Calculated properties

Compound & Symmetry & Functional & Remark & Enthalpy of formation [eV atom⁻¹] \\
\hline
MgAgScTe$_{3}$ & Cm, monoclinic & SCAN & doubtful: it includes the strain energy of another functional's geometry & -0.80 \\
Na$_{4}$IrO$_{4}$ & C2/m, monoclinic & HSE & - & -1.25 \\
NbMo$_{3}$CN$_{3}$ & P3m1, trigonal & OFR2 & doubtful: it includes the strain energy of another functional's geometry & -0.73 \\
RbMgAgTe$_{2}$ & I$\bar{4}$m2, tetragonal & DFT-LDA & - & -0.77 \\
VMo$_{3}$Ru$_{4}$ & P$\bar{6}$m2, hexagonal & MACE-MPA-0 (machine-learned potential) & - & 0.04 \\
ordered AgBr$_{0.5}$I$_{0.5}$ & P4$_{2}$cm, tetragonal & HSE06+D3(BJ) & doubtful: it relaxed to a cell whose proportions differ from the given one's by over 8% & -0.40 \\
LiCd$_{2}$GaS$_{4}$ & I$\bar{4}$2m, tetragonal & SevenNet-0 (machine-learned potential) & - & -0.83 \\
CdCo$_{2}$O$_{3}$ & P3m1, trigonal & GGA-PBEsol & not the ground state & -0.69 \\
Ba$_{3}$ZrSnPbO$_{9}$ & P3m1, trigonal & HSE & - & -2.46 \\
HgGa$_{4}$Sb$_{4}$S & R3m, rhombohedral & HSE & - & -0.27 \\
Sc$_{3}$Ir$_{3}$Rh$_{3}$AlGa$_{2}$ & Imm2, orthorhombic & r²SCAN+SOC & - & -1.01 \\
SrTaO$_{3}$ & P4/mbm, tetragonal & MACE-MPA-0 (machine-learned potential) & - & -3.02 \\
Ti$_{3}$Ta$_{3}$C$_{4}$Si$_{2}$ & P3m1, trigonal & MS1 & doubtful: it includes the strain energy of another functional's geometry & -0.68 \\
Hf2ZnC & P63/mmc & HSE & - & -0.61 \\
Ta$_{2}$RuN & P$\bar{6}$m2, hexagonal & PET-OMat-S (machine-learned potential) & - & -0.55 \\
Sc$_{3}$Ti$_{3}$In$_{2}$ & Amm2, orthorhombic & DFT-LDA & doubtful: it includes the strain energy of another functional's geometry & -0.21 \\